Relaxed structures from a DFT study of Pd on Ge's site at the 30° Shockley partial in Ge (Fd-3m)

They can include metastable forms and reference structures, such as a clean host or a free molecule. Learned potentials proposed many of the starting structures, and made any amorphous part.

The defect in the dipole's cell (Ge575Pd, charge -1, net moment 1 μB), relaxed in r2SCAN:
576
Lattice="21.4749 -19.7064 0.976 20.3655 19.7064 -0.8394 0 0 16.0607" pbc="T T T"
Ge 12.506 6.94 -0.279
Ge 12.513 9.424 -0.325
Ge 28.772 10.246 -0.293
Ge 17.225 6.144 -0.158
Ge 26.496 6.955 -0.2
Ge 26.472 9.406 -0.205
Ge 14.853 10.236 -0.209
Ge 14.878 12.706 -0.186
Ge 17.28 3.685 -0.089
Ge 24.248 3.68 -0.081
Ge 24.19 6.134 -0.138
Ge 19.547 6.957 -0.132
Ge 19.525 9.416 -0.148
Ge 21.846 10.234 -0.148
Ge 21.852 12.692 -0.117
Ge 17.218 13.518 -0.123
Ge 24.168 13.513 -0.148
Ge 24.205 15.97 -0.08
Ge 21.944 2.858 -0.048
Ge 17.278 15.98 -0.048
Ge 19.618 16.808 -0.025
Ge 19.751 -0.418 0.093
Ge 26.689 -0.428 0.106
Ge 15.199 0.403 0.079
Ge 22.051 0.402 0.07
Ge 19.891 -2.874 0.2
Ge 12.935 -0.432 0.157
Ge 12.97 -2.904 0.288
Ge 26.875 -2.878 0.289
Ge 29.332 -6.95 0.448
Ge 10.748 -6.307 0.455
Ge 10.741 -3.899 0.457
Ge 31.677 -3.637 0.518
Ge 8.41 -7.028 0.577
Ge 31.672 -6.118 0.573
Ge 6.142 -2.895 0.698
Ge 34.034 -2.853 0.896
Ge 6.203 -0.409 0.875
Ge 3.948 0.43 0.97
Ge 41.281 -0.424 1.098
Ge 38.991 0.413 1.15
Ge 4.231 2.888 1.2
Ge 34.233 -0.395 1.321
Ge 6.601 3.689 1.283
Ge 6.647 6.156 1.373
Ge 34.546 3.753 1.471
Ge 34.575 6.193 1.521
Ge 8.996 6.94 1.589
Ge 29.956 6.985 1.641
Ge 32.241 2.973 1.676
Ge 29.942 9.429 1.677
Ge 11.352 10.256 1.664
Ge 9.6 -0.655 1.794
Ge 11.435 2.809 1.758
Ge 13.755 3.67 1.839
Ge 27.721 3.656 1.814
Ge 13.712 6.136 1.756
Ge 27.668 6.122 1.783
Ge 16.041 6.957 1.834
Ge 16.029 9.421 1.813
Ge 25.314 10.226 1.81
Ge 25.313 12.676 1.839
Ge 18.458 2.86 1.945
Ge 25.415 2.858 1.93
Ge 20.77 3.678 1.946
Ge 20.713 6.135 1.885
Ge 23.026 6.954 1.869
Ge 23.002 9.408 1.856
Ge 18.358 10.237 1.857
Ge 18.374 12.699 1.887
Ge 20.701 13.518 1.9
Ge 30.037 -0.417 2.012
Ge 20.753 15.977 1.974
Ge 23.075 16.808 1.952
Ge 16.287 -0.422 2.139
Ge 23.219 -0.423 2.091
Ge 11.749 0.381 2.137
Ge 18.587 0.405 2.099
Ge 25.503 0.404 2.071
Ge 18.755 -16.821 2.177
Ge 21.079 -15.989 2.163
Ge 21.134 -13.53 2.242
Ge 21.066 -3.695 2.221
Ge 16.422 -2.88 2.23
Ge 23.376 -2.877 2.23
Ge 16.517 -12.696 2.294
Ge 23.461 -12.709 2.263
Ge 16.521 -10.246 2.326
Ge 23.479 -10.248 2.3
Ge 18.832 -9.425 2.291
Ge 18.81 -6.97 2.282
Ge 25.798 -6.97 2.336
Ge 14.171 -6.172 2.344
Ge 21.123 -6.151 2.275
Ge 14.129 -3.716 2.293
Ge 28.085 -3.682 2.341
Ge 32.198 0.618 2.333
Ge 11.893 -9.473 2.444
Ge 25.808 -9.433 2.353
Ge 28.127 -6.146 2.425
Ge 9.582 -3.012 2.431
Ge 30.413 -2.83 2.438
Ge 30.493 -10.28 2.525
Ge 11.881 -7.031 2.473
Ge 32.849 -6.97 2.604
Ge 7.255 -6.218 2.603
Ge 7.277 -3.779 2.651
Ge 35.194 -6.17 2.793
Ge 7.578 0.375 2.8
Ge 35.244 -3.701 2.876
Ge 37.61 -2.899 2.949
Ge 2.83 -0.424 2.969
Ge 0.545 0.417 3.024
Ge 37.882 -0.438 3.156
Ge 35.62 0.395 3.238
Ge 7.8 2.824 3.273
Ge 35.69 2.879 3.424
Ge 33.423 7.003 3.549
Ge 10.176 6.08 3.634
Ge 10.172 3.583 3.691
Ge 31.091 3.87 3.654
Ge 31.086 6.278 3.667
Ge 12.513 6.933 3.74
Ge 12.518 9.416 3.7
Ge 28.788 10.232 3.714
Ge 28.86 2.876 3.842
Ge 26.507 6.955 3.8
Ge 26.479 9.41 3.801
Ge 14.854 10.237 3.81
Ge 14.876 12.709 3.838
Ge 14.95 2.853 3.892
Ge 17.272 3.677 3.931
Ge 24.25 3.683 3.932
Ge 17.218 6.138 3.86
Ge 24.197 6.138 3.874
Ge 19.541 6.955 3.884
Ge 19.524 9.415 3.867
Ge 21.845 10.235 3.867
Ge 21.859 12.694 3.895
Ge 17.216 13.517 3.9
Ge 24.177 13.517 3.863
Ge 24.225 15.976 3.929
Ge 28.898 0.405 4.007
Ge 21.947 2.86 3.965
Ge 17.272 15.978 3.98
Ge 19.608 16.807 3.998
Ge 19.779 -0.417 4.106
Ge 26.63 -0.417 4.108
Ge 15.078 0.4 4.13
Ge 22.069 0.405 4.089
Ge 22.216 -16.817 4.162
Ge 17.627 -15.985 4.21
Ge 24.557 -15.986 4.192
Ge 17.594 -3.699 4.239
Ge 19.895 -2.873 4.217
Ge 12.769 -0.457 4.236
Ge 17.666 -13.527 4.282
Ge 24.618 -13.525 4.275
Ge 19.982 -12.704 4.259
Ge 26.958 -12.713 4.346
Ge 19.992 -10.246 4.295
Ge 15.364 -9.428 4.343
Ge 22.311 -9.427 4.303
Ge 15.344 -6.977 4.34
Ge 22.293 -6.969 4.293
Ge 17.649 -6.153 4.291
Ge 24.614 -6.154 4.327
Ge 24.56 -3.696 4.263
Ge 12.973 -2.906 4.31
Ge 26.875 -2.866 4.308
Ge 13.065 -10.272 4.421
Ge 26.986 -10.243 4.375
Ge 29.326 -9.431 4.503
Ge 29.335 -6.947 4.459
Ge 10.7 -6.178 4.478
Ge 10.684 -3.714 4.489
Ge 31.683 -3.605 4.508
Ge 8.406 -7.026 4.59
Ge 31.676 -6.098 4.563
Ge 6.185 -2.925 4.704
Ge 6.4 -0.458 4.821
Ge 34.077 -2.861 4.88
Ge 4.097 0.409 4.935
Ge 32.299 0.63 4.903
Ge 34.444 -0.422 5.227
Ge 41.232 -0.426 5.157
Ge 38.949 0.415 5.22
Ge 4.254 2.878 5.203
Ge 6.615 3.681 5.278
Ge 6.657 6.152 5.378
Ge 34.581 3.772 5.453
Ge 34.588 6.209 5.531
Ge 32.285 2.987 5.564
Ge 9.002 6.942 5.599
Ge 29.947 7.022 5.71
Ge 29.94 9.456 5.72
Ge 11.346 10.275 5.674
Ge 11.403 2.792 5.789
Ge 27.701 3.706 5.844
Ge 13.702 6.122 5.78
Ge 27.657 6.159 5.81
Ge 16.028 9.415 5.828
Ge 25.312 10.227 5.819
Ge 30.262 -0.366 5.928
Ge 25.41 2.867 5.95
Ge 13.738 3.65 5.862
Ge 20.716 6.137 5.898
Ge 16.034 6.949 5.852
Ge 23.028 6.954 5.882
Ge 23.002 9.409 5.869
Ge 18.359 10.231 5.873
Ge 18.38 12.693 5.901
Ge 25.307 12.675 5.856
Ge 20.707 13.516 5.913
Ge 18.464 2.862 5.959
Ge 20.774 3.681 5.961
Ge 20.763 15.976 5.984
Ge 23.088 16.808 5.961
Ge 16.325 -0.422 6.113
Ge 23.219 -0.418 6.124
Ge 18.614 0.408 6.094
Ge 25.505 0.412 6.106
Ge 18.753 -16.817 6.201
Ge 21.078 -15.983 6.186
Ge 21.068 -3.69 6.239
Ge 16.429 -2.879 6.24
Ge 21.133 -13.524 6.261
Ge 16.528 -12.686 6.304
Ge 23.46 -12.7 6.282
Ge 16.526 -10.236 6.341
Ge 23.483 -10.238 6.316
Ge 18.837 -9.419 6.308
Ge 18.813 -6.965 6.302
Ge 21.125 -6.147 6.295
Ge 14.137 -3.716 6.315
Ge 23.379 -2.872 6.25
Ge 11.575 0.356 6.261
Ge 11.896 -9.466 6.432
Ge 25.814 -9.421 6.37
Ge 11.887 -7.03 6.437
Ge 25.809 -6.954 6.351
Ge 14.179 -6.17 6.353
Ge 28.142 -6.127 6.435
Ge 28.105 -3.654 6.355
Ge 30.441 -2.797 6.432
Ge 30.494 -10.277 6.54
Ge 32.836 -6.944 6.617
Ge 7.249 -6.226 6.624
Ge 9.55 -3.001 6.58
Ge 7.255 -3.789 6.699
Ge 35.185 -6.16 6.813
Ge 35.226 -3.691 6.906
Ge 2.9 -0.423 6.929
Ge 7.392 0.414 6.926
Ge 37.588 -2.889 6.971
Ge 0.614 0.418 6.997
Ge 37.763 -0.418 7.212
Ge 9.528 -0.648 7.258
Ge 35.471 0.448 7.308
Ge 7.764 2.848 7.307
Ge 35.658 2.916 7.447
Ge 31.149 3.724 7.641
Ge 33.431 7.014 7.563
Ge 10.153 3.592 7.714
Ge 10.166 6.088 7.653
Ge 31.132 6.179 7.667
Ge 12.511 9.431 7.712
Ge 28.772 10.253 7.737
Ge 28.866 2.903 7.844
Ge 12.505 6.944 7.755
Ge 26.489 6.978 7.818
Ge 26.469 9.423 7.817
Ge 14.853 10.237 7.823
Ge 14.878 12.707 7.847
Ge 29.068 0.456 7.935
Ge 14.966 2.852 7.905
Ge 17.28 3.686 7.945
Ge 17.226 6.144 7.875
Ge 24.19 6.14 7.892
Ge 19.548 6.958 7.9
Ge 19.527 9.417 7.884
Ge 21.847 10.234 7.884
Ge 21.853 12.693 7.914
Ge 17.219 13.517 7.908
Ge 24.17 13.511 7.883
Ge 21.945 2.86 7.983
Ge 24.247 3.685 7.952
Ge 17.279 15.979 7.986
Ge 24.206 15.969 7.952
Ge 19.62 16.809 8.006
Ge 19.761 -0.415 8.136
Ge 26.767 -0.398 8.078
Ge 15.197 0.403 8.114
Ge 22.066 0.405 8.122
Ge 22.235 -16.815 8.171
Ge 17.615 -15.982 8.23
Ge 24.573 -15.986 8.197
Ge 19.898 -2.87 8.237
Ge 12.933 -0.431 8.19
Ge 17.663 -13.523 8.3
Ge 24.626 -13.524 8.283
Ge 19.981 -12.701 8.277
Ge 19.997 -10.241 8.311
Ge 22.317 -9.42 8.32
Ge 22.305 -6.959 8.308
Ge 17.644 -6.147 8.309
Ge 24.628 -6.14 8.343
Ge 17.593 -3.691 8.258
Ge 24.579 -3.679 8.278
Ge 12.97 -2.902 8.319
Ge 26.902 -2.851 8.327
Ge 26.967 -12.717 8.356
Ge 13.052 -10.246 8.437
Ge 26.99 -10.243 8.389
Ge 15.363 -9.427 8.36
Ge 15.338 -6.977 8.358
Ge 29.326 -9.423 8.517
Ge 29.332 -6.936 8.478
Ge 10.748 -6.304 8.485
Ge 10.741 -3.897 8.488
Ge 31.663 -3.574 8.54
Ge 8.411 -7.023 8.607
Ge 31.665 -6.074 8.584
Ge 6.143 -2.896 8.729
Ge 34.046 -2.834 8.907
Ge 6.202 -0.409 8.907
Ge 3.946 0.43 9.004
Ge 41.297 -0.425 9.132
Ge 39.014 0.416 9.186
Ge 4.232 2.889 9.232
Ge 34.299 -0.382 9.311
Ge 6.601 3.691 9.314
Ge 6.648 6.16 9.404
Ge 34.566 3.776 9.496
Ge 34.59 6.212 9.55
Ge 8.997 6.948 9.619
Ge 32.254 3.035 9.686
Ge 29.961 7.013 9.685
Ge 29.946 9.45 9.713
Ge 11.343 10.288 9.691
Ge 9.598 -0.655 9.825
Ge 11.434 2.81 9.789
Ge 27.702 3.741 9.843
Ge 13.712 6.138 9.787
Ge 27.661 6.183 9.81
Ge 16.028 9.424 9.844
Ge 25.316 10.225 9.844
Ge 13.755 3.671 9.87
Ge 20.715 6.136 9.917
Ge 16.041 6.96 9.865
Ge 23.028 6.954 9.902
Ge 23.003 9.409 9.887
Ge 18.359 10.238 9.888
Ge 18.373 12.7 9.919
Ge 25.314 12.675 9.872
Ge 20.701 13.518 9.932
Ge 30.098 -0.342 10.027
Ge 18.461 2.862 9.976
Ge 25.428 2.87 9.958
Ge 20.774 3.679 9.98
Ge 20.752 15.977 10.006
Ge 23.076 16.807 9.985
Ge 23.298 -0.406 10.123
Ge 18.589 0.407 10.133
Ge 25.617 0.417 10.105
Ge 18.764 -16.817 10.208
Ge 21.086 -15.984 10.194
Ge 16.289 -0.421 10.172
Ge 11.746 0.382 10.169
Ge 32.277 0.671 10.223
Ge 21.139 -13.525 10.273
Ge 16.529 -12.682 10.324
Ge 23.465 -12.702 10.295
Ge 23.486 -10.239 10.331
Ge 18.842 -9.414 10.322
Ge 18.822 -6.959 10.313
Ge 21.136 -6.138 10.308
Ge 14.131 -3.712 10.324
Ge 21.087 -3.681 10.254
Ge 16.424 -2.877 10.262
Ge 23.405 -2.861 10.27
Ge 16.53 -10.233 10.356
Ge 25.815 -9.42 10.384
Ge 25.811 -6.953 10.369
Ge 14.175 -6.166 10.375
Ge 28.108 -3.651 10.384
Ge 11.898 -9.461 10.477
Ge 11.884 -7.023 10.505
Ge 28.139 -6.122 10.459
Ge 9.582 -3.013 10.463
Ge 30.422 -2.767 10.481
Ge 30.493 -10.269 10.556
Ge 32.832 -6.923 10.637
Ge 7.256 -6.22 10.637
Ge 7.277 -3.78 10.683
Ge 35.188 -6.158 10.819
Ge 7.577 0.376 10.831
Ge 35.23 -3.693 10.907
Ge 37.603 -2.896 10.976
Ge 2.829 -0.426 11.005
Ge 0.544 0.417 11.063
Ge 37.893 -0.438 11.185
Ge 35.632 0.394 11.267
Ge 7.8 2.825 11.303
Ge 35.69 2.877 11.45
Ge 33.436 7.015 11.58
Ge 10.172 3.586 11.721
Ge 31.112 3.889 11.691
Ge 10.175 6.084 11.662
Ge 31.106 6.291 11.701
Ge 12.513 9.428 11.722
Ge 28.861 2.961 11.835
Ge 12.51 6.942 11.765
Ge 26.509 6.96 11.847
Ge 26.48 9.412 11.841
Ge 14.851 10.245 11.839
Ge 28.79 10.231 11.755
Ge 14.95 2.853 11.921
Ge 17.219 6.139 11.89
Ge 24.201 6.136 11.906
Ge 19.542 6.955 11.915
Ge 19.525 9.415 11.897
Ge 21.846 10.234 11.898
Ge 14.868 12.718 11.868
Ge 21.859 12.694 11.927
Ge 17.21 13.52 11.93
Ge 24.179 13.514 11.897
Ge 21.957 2.861 11.996
Ge 17.273 3.678 11.961
Ge 24.261 3.681 11.967
Ge 17.262 15.982 12.011
Ge 24.226 15.973 11.962
Ge 19.601 16.808 12.029
Ge 19.8 -0.414 12.128
Ge 22.1 0.407 12.109
Ge 29.072 0.54 12.075
Ge 22.217 -16.816 12.195
Ge 17.627 -15.984 12.237
Ge 24.558 -15.984 12.223
Ge 19.902 -2.869 12.245
Ge 26.788 -0.369 12.171
Ge 15.075 0.4 12.159
Ge 17.669 -13.526 12.312
Ge 24.62 -13.522 12.306
Ge 19.985 -12.699 12.29
Ge 19.998 -10.239 12.326
Ge 22.319 -9.416 12.335
Ge 22.309 -6.954 12.325
Ge 17.654 -6.149 12.321
Ge 17.599 -3.695 12.269
Ge 24.604 -3.666 12.302
Ge 12.972 -2.905 12.341
Ge 12.767 -0.457 12.266
Ge 26.96 -12.708 12.377
Ge 26.989 -10.236 12.406
Ge 15.37 -9.421 12.374
Ge 15.349 -6.972 12.371
Ge 24.634 -6.131 12.362
Ge 26.933 -2.829 12.371
Ge 13.073 -10.263 12.452
Ge 29.327 -9.417 12.535
Ge 29.341 -6.929 12.497
Ge 10.701 -6.177 12.511
Ge 10.684 -3.714 12.521
Ge 8.408 -7.027 12.626
Ge 31.664 -6.039 12.607
Ge 31.645 -3.517 12.609
Ge 6.185 -2.926 12.736
Ge 32.215 0.528 12.731
Ge 34.067 -2.849 12.912
Ge 6.399 -0.458 12.853
Ge 4.097 0.408 12.968
Ge 34.401 -0.41 13.229
Ge 41.22 -0.425 13.194
Ge 4.253 2.878 13.234
Ge 38.93 0.413 13.262
Ge 6.615 3.681 13.309
Ge 6.657 6.153 13.408
Ge 34.551 3.74 13.474
Ge 32.272 2.873 13.566
Ge 34.579 6.184 13.56
Ge 9.002 6.943 13.628
Ge 29.956 7.002 13.75
Ge 11.345 10.278 13.7
Ge 11.403 2.793 13.818
Ge 13.701 6.125 13.805
Ge 29.944 9.441 13.757
Ge 13.737 3.653 13.889
Ge 27.72 3.684 13.891
Ge 20.717 6.136 13.928
Ge 27.665 6.141 13.853
Ge 16.033 6.951 13.88
Ge 23.03 6.952 13.912
Ge 16.026 9.417 13.856
Ge 23.002 9.406 13.9
Ge 18.357 10.232 13.902
Ge 25.314 10.221 13.859
Ge 18.378 12.694 13.93
Ge 25.308 12.671 13.892
Ge 20.705 13.516 13.943
Pd 30.314 -0.282 13.984
Ge 18.465 2.862 13.987
Ge 25.422 2.861 13.983
Ge 20.777 3.68 13.989
Ge 20.76 15.976 14.012
Ge 23.086 16.808 13.99
Ge 16.326 -0.423 14.136
Ge 23.242 -0.417 14.145
Ge 18.616 0.407 14.112
Ge 25.539 0.404 14.133
Ge 18.745 -16.819 14.232
Ge 21.072 -15.984 14.217
Ge 21.132 -13.524 14.292
Ge 16.519 -12.699 14.334
Ge 23.459 -12.697 14.312
Ge 23.486 -10.234 14.346
Ge 18.834 -9.424 14.338
Ge 18.812 -6.968 14.332
Ge 21.125 -6.148 14.324
Ge 14.136 -3.717 14.345
Ge 21.072 -3.69 14.266
Ge 16.428 -2.879 14.267
Ge 23.384 -2.871 14.278
Ge 11.575 0.356 14.29
Ge 16.522 -10.246 14.371
Ge 25.819 -9.412 14.401
Ge 25.824 -6.941 14.385
Ge 14.179 -6.172 14.383
Ge 28.187 -3.613 14.411
Ge 11.896 -9.471 14.464
Ge 11.887 -7.033 14.469
Ge 28.157 -6.097 14.475
Ge 30.494 -10.276 14.568
Ge 32.829 -6.94 14.643
Ge 9.55 -3.001 14.612
Ge 30.497 -2.626 14.595
Ge 7.248 -6.226 14.658
Ge 7.255 -3.789 14.731
Ge 35.176 -6.155 14.847
Ge 35.215 -3.684 14.937
Ge 37.576 -2.889 15.004
Ge 2.896 -0.423 14.96
Ge 0.609 0.417 15.03
Ge 7.393 0.414 14.955
Ge 37.709 -0.416 15.246
Ge 9.53 -0.649 15.288
Ge 35.394 0.442 15.345
Ge 7.764 2.848 15.337
Ge 35.636 2.906 15.476
Ge 33.417 6.984 15.59
Ge 10.154 3.592 15.743
Ge 31.14 3.625 15.658
Ge 10.166 6.086 15.682
Ge 31.13 6.106 15.697
Ge 29.002 0.259 15.929
Ge 28.869 2.757 15.865
Ge 14.965 2.852 15.933
Ge 22.23 -16.817 16.201
Ge 24.569 -15.988 16.226
Ge 17.598 -15.991 16.26
Ge 17.654 -13.533 16.33
Ge 24.624 -13.526 16.313
Ge 19.973 -12.709 16.307
Ge 19.99 -10.251 16.341
Ge 22.309 -9.43 16.35
Ge 22.295 -6.973 16.338
Ge 17.638 -6.155 16.337
Ge 17.587 -3.697 16.285
Ge 24.562 -3.703 16.307
Ge 26.964 -12.721 16.385
Ge 26.987 -10.249 16.418
Ge 15.354 -9.441 16.389
Ge 15.332 -6.987 16.388
Ge 24.615 -6.157 16.371
Ge 13.044 -10.269 16.466
Ge 29.324 -9.433 16.548
